K₂CuCl (space group Cmcm, #63) by LDA -> electronic DOS in a window of about ±0.2 eV centered on the Fermi energy 0.207 states/eV per atom